Computed values

[r2SCAN+rVV10 on rescaled rev-vdW-DF2 geometries] Mo in place of one Ru atom 2.1 Å below the Ru(0001) surface (remark: the same calculation in rev-vdW-DF2 missed its lab check on pure metals): substitution energy of Mo for Ru relative to bulk Mo and bulk Ru = -0.62 eV, segregation energy ΔE_seg referenced to a like site 4.2 Å beneath the surface (negative values favour this site) = -0.42 eV
[HSE06 ΔSCF on r2SCAN geometries] amorphous phase of InGaZnO₄ (270 K/ps quench), O atom (of those within 4 Å) whose 1s level changes most at interstitial H (charge -1) (remark: not checked against measurements; a learned potential made the glass; without the cell's charged background, about 0.2 eV higher per unit of positive charge; some sites aren't minima in HSE06; some sites include a lasting rearrangement of the glass; most sites probably have a lower form): average O 1s binding energy shift of 32 sites with respect to the O average in the defect-free film = -0.25 eV, minimum ΔEB(O 1s) over 32 sites, referenced to the mean for O in the defect-free film = -1.23 eV, highest of 32 site-resolved oxygen 1s binding-energy shifts, with the oxygen mean in the defect-free film taken as zero = 0.47 eV, O 1s core-level binding energy shift relative to the O average in the defect-free film, averaged over the 3 sites bonded to 1 Ga and 3 Zn = 0.10 eV, O 1s core-level binding energy shift relative to the O average in the defect-free film, averaged over the 6 sites bonded to 2 In and 1 Ga = -0.17 eV, O 1s core-level binding energy shift relative to the O average in the defect-free film, averaged over the 3 sites bonded to 1 In and 2 Ga = -0.13 eV
[RPBE//rev-vdW-DF2] O atom transfer from adsorbed CO₂ to the Al-terminated θ-CuAl₂(001) surface, leaving CO* (remark: the surface itself rearranges; the saddle is mainly another motion than the bond's breaking): barrier height from the adsorbed reactant to the transition state = 0.41 eV, transition-state energy referenced to the vapor-phase reactant = -0.28 eV
[rev-vdW-DF2//r2SCAN+rVV10] Cl-terminated m-HfO₂(-111) (9.2 Cl nm⁻²), reaction Hf(tfac)2* + 2 Cl* → Hf vacancy + HfCl2(tfac)2(g) (tfac = trifluoroacetylacetonate) at a top Hf atom (originally bonded to 4 O and 3 Cl), cell area 1.31 nm² (remark: not checked against measurements; includes the strain of a crowded layer; may include a rearrangement of the surface): desorption energy of the etching product = 1.49 eV
[rev-vdW-DF2] 5-layer stack of MoS2 in AbA BcB AbA BcB CbC stacking, atomic planes listed from the bottom, A/B/C for anions and a/b/c for cations (remark: not checked against measurements): interlayer distance between the facing atomic planes of layers 1 and 2 from the bottom = 3.018 Å, interlayer distance between the facing atomic planes of layers 2 and 3 from the bottom = 3.017 Å, interlayer distance between the facing atomic planes of layers 3 and 4 from the bottom = 3.017 Å, interlayer distance between the facing atomic planes of layers 4 and 5 from the bottom = 3.041 Å
[r2SCAN ΔSCF on r2SCAN+rVV10 geometries] amorphous SiO2 with 4.1 Si-CH3 per nm², C atom (in C5H8O2; bonded to H and 2 C, and to C of the surface) of reacted acetylacetone (enol) (turned into C6H11O2 (with CH3 from the slab, on Si)), coverage 0.69 per nm² (remark: not checked against measurements; one small patch, and a learned potential made the glass; other products may be lower): ΔBE(C 1s) vs. C bonded to H and 2 C in Hacac(g) = -0.57 eV, initial-state part of the C 1s shift (relative to C bonded to H and 2 C in gaseous Hacac) = 0.10 eV, final-state (screening) part of the C 1s shift (relative to C bonded to H and 2 C in gaseous Hacac) = -0.67 eV
[HSE06-D3(BJ)//r2SCAN+rVV10 with a ωB97M-V cluster correction] β-Si₃N₄(0001) slab capped with 6.0 OH/nm² and 6.0 NH/nm², etch step (*N)2(*NH)Si(OH) + HF(g) → (*N)2SiF(OH)···*NH2 (HF adding across the Si-N back bond (to *NH), with a neighbouring group of the surface as the proton's relay), in-plane cell area of 1.50 nm² (remark: r2SCAN+rVV10 missed its lab check on barriers; the surface is metastable, as it has a lower form): energy barrier from the adsorbed reactants to the transition state = 1.05 eV, ΔETS vs. isolated reactants = 0.62 eV, reverse activation barrier = 0.18 eV
[r2SCAN] monoclinic Ga₂O₃, hydrogen-hydrogen pair (Hᵢ–Hᵢ), charge state 0 (remark: such values missed their lab check): initial-state O 1s core-level shift ΔEB with respect to the perfect crystal for the atom at 2.0 Å from the defect centre = -0.13 eV, average change in oxygen 1s binding energy from its perfect-crystal value for 2 atoms 2.2 Å from the defect center (initial-state approximation) = -0.10 eV, average change in oxygen 1s binding energy from its perfect-crystal value for 2 atoms 2.3 Å from the defect center (initial-state approximation) = -0.02 eV, initial-state O 1s core-level shift ΔEB with respect to the perfect crystal for the atom at 2.4 Å from the defect centre = -0.10 eV, initial-state O 1s core-level shift ΔEB with respect to the perfect crystal for the atom at 3.2 Å from the defect centre = 0.07 eV, average change in oxygen 1s binding energy from its perfect-crystal value for 2 atoms 4.4 Å from the defect center (initial-state approximation) = -0.10 eV
[RPBE//rev-vdW-DF2] CHCC* on Al/Ir-terminated IrAl(110) (remark: the same calculation in rev-vdW-DF2 missed its lab check): E_form using CH₄ gas and H₂ gas as references = 6.17 eV
[optB88-vdW//rev-vdW-DF2] PdAl (P213), (201) surface, outer planes as cut: Pd/Pd/Pd/Pd at depths of 0.0/0.2/0.6/0.8 Å (remark: not checked against measurements): surface formation energy (at mid-range chemical potentials) = 1.97 J m⁻²
[rev-vdW-DF2] MoO₂NCl* → MoO₂Cl* + N* on the Mo/N-terminated β-Mo₂N(001) surface (remark: this method missed its lab check): barrier height from the adsorbed reactant to the transition state = 0.87 eV
[DD-PBE0 on r2SCAN geometries] interstitial Na atom in amorphous hydrogenated silicon carbonitride, a-SiCN:H, containing 39 at.% H, defect charge 0, ensemble average over cells (remark: not checked against measurements; the glass is a bond-switching model; charge or spin leaves the guest in some cells): migration barrier over 10 Å from the lowest-energy site = 0.91 eV
[rev-vdW-DF2//r2SCAN+rVV10] H-terminated Si(110) (one H per surface Si atom), etch step (*Si)(*SiH)SiF2 + HF(g) → (*SiH)SiF3 + *SiH (HF breaking the Si-Si back bond; once the site has reacted with 1 HF), in-plane cell area of 1.25 nm² (remark: not checked against measurements): ΔE_ads prior to reaction (< 0 when bound) = -0.26 eV, reaction energy ΔEr (product relative to isolated reactants) = -1.81 eV
[r2SCAN+rVV10] free-standing (101) slab of nonpolar orthorhombic (Pbcn) ZrO₂ with 8 cation layers, indexing cell 5.0 Å × 5.6 Å × 5.2 Å, H₂O uptake of 3 per 41 Å² per side (remark: not checked against measurements; the Pbcn crystal isn't quite a minimum): ECN of cation layer 1 from each surface, averaged over the two sides = 5.9, ECN of cation layer 2 from each surface, averaged over the two sides = 6.0, ECN of cation layer 3 from each surface, averaged over the two sides = 5.6, ECN of cation layer 4 from each surface, averaged over the two sides = 5.7
[rev-vdW-DF2//r2SCAN+rVV10] bare TiN(100), reaction [C6H6N]* + Ru(EtCp)2 → EtCp* + [C6H6N]Ru(EtCp)* (Ru(EtCp)2 = bis(ethylcyclopentadienyl)ruthenium) at a full inhibitor layer of aniline (bound by aniline → C6H6N* + ½ H2; 4.5 per nm²), less one molecule per cell,, 1.78 nm² cell (remark: not checked against measurements; a lower path may exist; from a constrained structure, not a true saddle): saddle-point energy relative to the isolated reactants = 4.47 eV
[r2SCAN] amorphous indium-zinc oxide (1:1 In:Zn), Zn atom (bonded to 4 O; to 5 O without the defect; 1.91 Å from the defect) at an O vacancy (charge 0; the missing O was bonded to 1 In and 3 Zn; nearest metals Zn at 1.4 Å, Zn at 1.8 Å, Zn at 1.9 Å, In at 2.3 Å and Zn at 3.0 Å) (remark: such values missed their lab check; a learned potential made the glass): ⁶⁷Zn quadrupole coupling constant (C_Q) = 7.0 MHz, quadrupolar asymmetry = 0.67
[HISS] dangling bond of Si3≡Si• type near the Si(001)/Al₂O₃ interface, 0.5 Å into the Si from interface 2, the lower (001) face of Si against Al2O3, total charge 0, reaction: Si• + HF → Si-F + H (remark: one path at one site in one model; the released atom ends up bonded, not free; an end point may not be fully relaxed; not checked against measurements): asymptotic reaction energy (separated reactants to separated products) = 0.08 eV
[PBE0-D3(BJ) on r2SCAN+rVV10 geometries] borophosphosilicate glass (BPSG) with 3 B and 2 P atoms per 14 Si atoms (Si₂₈B₆P₄O₇₅ cell), reaction P-O + H2 → P-H + H-O of one molecule with one P-O bond, single representative site, bond length 1.57 Å, bond angle 128° at the leaving O, nearest neighbors 4 O for the attacked P and 1 P and 1 Si for the leaving O (remark: not checked against measurements; the glass is a bond-switching model): initial-state energy (molecule next to the bond) referenced to the free gas and the bare glass = -0.11 eV
[r2SCAN + T-matrix and Boltzmann transport] 4H-CSi, aluminum substituting for carbon (Al_C), 4H polytype, C(h) site, q = -1, no phonon-carrier scattering, directionally averaged (remark: this method missed its lab check on dopants that give free carriers; the defect's scattering is probably a little low): defect density required to reduce the lattice thermal conductivity by 10% at 300 K = 4.5e+18 per cm³, defect density required to reduce the lattice thermal conductivity by 50% at 300 K = 9e+19 per cm³
[PBE0-D3(BJ)/SMD//B3LYP-D4] aqueous cleavage of the Si-O bond of Si(C2H5)(OH)2-OSiH3 (a cluster model of a low-k film or a silane's monolayer) by HF with H3O⁺, 3 additional explicit water molecules, 1 M preassociated etchant, associative pathway (remark: this method missed its lab check): Δ‡G at 25 °C (greatest increase from the reactants or any preceding local minimum) = 66.7 kJ/mol, log₁₀(k_TST/s⁻¹) per bond (25 °C, [preassociated etchant] = 1 M) = 1.1
[r2SCAN-D4/SMD//B3LYP-D4 with 12 explicit outer waters] reaction [Hg(NH₃)₃(H₂O)₂]²⁺ + NH₃ ⇌ [Hg(NH₃)₄]²⁺ + 2 H₂O in aqueous solution (remark: the same calculation in ωB97M-V/SMD missed its lab check; the method's mean absolute error on like measurements is 1.9 log units): log10 of the stability constant at 25 °C = 0.4
[DD-PBE0] interstitial oxygen in amorphous indium zinc oxide (In:Zn = 1:5), at a site where it rests at charge 0 as a peroxide ion, with O bonded to Zn at 1.96 Å, Zn at 2.01 Å, Zn at 2.17 Å, and O bonded to Zn at 2.05 Å, In at 2.20 Å, Fermi level at the conduction band minimum, against ½O2 (remark: a learned potential made the glass; not checked against measurements, and a related check on crystals missed; one site in one model): defect formation energy E^f[X^q] for q = 0 = 1.13 eV, defect formation energy E^f[X^q] for q = -2 = -0.66 eV
[ωB97M-V//PBE0-D3(BJ)] gas-phase reaction AlMe2(OEt) → AlHMe2 + MeCHO (remark: not checked against measurements): ΔH_rxn at 298 K = 201.8 kJ/mol, reaction Gibbs energy, ΔrG, at T = 298 K and p = 1 bar = 155 kJ/mol, reaction Gibbs energy, ΔrG, at T = 500 K and p = 1 bar = 121 kJ/mol, reaction Gibbs energy, ΔrG, at T = 700 K and p = 1 bar = 87 kJ/mol
[ωB97M-V/SMD//B3LYP-D4 with no outer waters] aqueous conversion of [Fe(C6H5N3)(H2O)5]³⁺ (octahedral, sextet, ligand bound by 1 ring N, protonated at ring N) to [Fe(C6H5N3)(H2O)6]³⁺ (capped trigonal prismatic, sextet, ligand bound by 1 ring N, protonated at ring N), balanced by liquid water; ligand, in any protonation state: benzotriazole (remark: not checked against measurements): Gibbs energy change under standard-state conditions at 25 °C = 36.0 kJ/mol
[transition-state theory on r2SCAN-D4//PBE0-D3(BJ)] the gas-phase reaction AlMeCl2 + H2O → AlCl2(OH) + CH4 (remark: not checked against measurements; the reactants first form a complex; the barrier from the reactants' complex may be much higher): log10 of the effective first-order rate constant in s⁻¹ for 100 Pa of coreactant at 200 °C = 5.5, log10 of the effective first-order rate constant in s⁻¹ for 100 Pa of coreactant at 300 °C = 5.0, log10 of the effective first-order rate constant in s⁻¹ for 100 Pa of coreactant at 400 °C = 4.7
[rev-vdW-DF2] decomposition of CH₂NC* to CHNC* and H* on the Sc/Si-terminated (010) surface of ScSi indexed with c < a < b (remark: not checked against measurements; the program warned about an electronic state): energy of reaction with all species adsorbed separately = 0.32 eV
[PBE0-D3(BJ)] gas-phase reaction SnH3(NiPr2) → SnH2 + HNiPr2 (remark: not checked against measurements): ΔH_rxn at 298 K = 59.2 kJ/mol, entropy of reaction, ΔS_rxn (T = 298 K, P = 1 bar) = 164 J/(mol K)
[optB88-vdW//rev-vdW-DF2] Ta(CH3NCH2)(N(CH3)2)4 adsorbed on N-terminated ε-TaN(10-11) (remark: the same calculation in rev-vdW-DF2 missed its lab check; some starts fell apart, so it may be short-lived): formation energy referenced to solid Ta and gas-phase CH₄, NH₃ and H₂ = 4.86 eV
[r2SCAN ΔSCF on r2SCAN+rVV10 geometries] bare (110)-oriented molybdenum surface, surface Mo atom (bonded to 10 Mo, and to 2 C and Mg of the adsorbate; 0.2 Å above the adsorbate-free surface's top heavy atom; one of 2 alike) beside intact adsorbed MgCp2, adsorbed at a surface density of 0.89 × 10¹⁴ per cm² (remark: its lab check passed, but had no case like this; partly dissociated, with a bond stretched by over 18%): Mo 3d5/2 core-level binding energy relative to EF (calibrated against one experimental peak) = 227.79 eV, Mo 3d5/2 core-level shift with respect to the substrate line = -0.11 eV, Mo 3d5/2 CLS in the initial-state approximation, relative to the substrate peak = 0.03 eV, Mo 3d5/2 final-state shift vs. the substrate line = -0.14 eV
[LAK on r2SCAN geometries] amorphous In-Ga-Zn-O (In:Ga:Zn = 5:1:3), Zn atom (bonded to 4 O at 1.93 to 2.08 Å), defect-free quenched configuration #3 (remark: such values missed their lab check; a learned potential made the glass): ⁶⁷Zn quadrupole coupling constant (C_Q) = 23.7 MHz
[transition-state theory on ωB97M-V//r2SCAN+rVV10 (no better than guessing on published processes)] amorphous Si3N4 with 4.3 NH2 and 4.3 NH per nm² versus amorphous SiO2 with 4.1 OH per nm², initial uptake of Hf(NO3)4 with no inhibitor, precursor at 10 Pa (remark: r2SCAN+rVV10 missed its lab check on sticking probabilities; first steps on ideal surfaces, not a film's selectivity; one patch of a glass that a learned potential made; the slab has a lower form; this approach missed its lab check on selectivity; uptake on Si3N4 may be too high): log10[uptake rate on Si₃N₄ / uptake rate on SiO₂] at 250 °C = 1.4, log10[uptake rate on Si₃N₄ / uptake rate on SiO₂] at 350 °C = 1.1
[harmonic transition-state theory on r2SCAN+rVV10//rev-vdW-DF2] the reaction CH2C* + O* → CHC* + OH* on Ni(111) (remark: the same calculation in rev-vdW-DF2 missed its lab check on barriers): log10 of the forward rate constant in s⁻¹ at 200 °C, per site at unit coverages = 1.1, log10 of the forward rate constant in s⁻¹ at 300 °C, per site at unit coverages = 3.3, log10 of the forward rate constant in s⁻¹ at 400 °C, per site at unit coverages = 4.8, 300 °C reverse rate constant per site at unit coverages, log10(k/s⁻¹) = 2.2